DFT results

| formula | symmetry | theory | maximum refractive index over all polarization directions at a wavelength of 1310 nm |
|---|---|---|---|
| Sr₃AlAs₃ | Cmce | r²SCAN with the gap of HSE06, with independent particles | 2.91 |
| AgZn2AlSe4 | I-42m | r²SCAN with the gap of HSE06, with independent particles | 2.49 |
| CuCd2InS4 | Cm | r²SCAN with the gap of HSE06, with independent particles | 2.62 |
| CuScSnS3 | Cmc21 | r²SCAN with the gap of HSE06, with independent particles | 3.09 |